Computed values

Within HSE06 hybrid DFT, the complex formed by the O vacancy and Si replacing Hf in baddeleyite-type hafnium oxide (3-fold Hf-coordinated O site, mean distance 2.08 Å, total magnetic moment 0 μB for q = 0 and 1 μB for q = -1) (remark: one vibration describes it poorly; from an extrapolated curve; such barriers missed their lab check, and real ones can be far lower) is found to have an electron capture barrier Eb (classical, CCD, initial charge state q = 0) of 0.06 eV and a non-radiative electron-capture barrier by Marcus theory, starting from charge state 0 of 0.01 eV.
An O atom (bonded to C and Hf, and to Si of the surface) of intact adsorbed Hf(MeCp)2Me(OMe) on amorphous SiO₂ bearing 4.1 fluorine atoms per square nanometer (coverage 0.69 × 10¹⁴ cm⁻²) was studied in PBEsol ΔSCF on r2SCAN+rVV10 geometries (remark: its lab check passed, but had no case like this; one small patch, and a learned potential made the glass; the surface is metastable, as it has a lower form; partly dissociated, with a bond stretched by over 18%), where its O 1s BE (vs. E_vac of the adsorbate-free surface, one-point calibration to experiment) equals 538.66 eV and its EB(O 1s) − EB(substrate O 1s) equals -0.11 eV.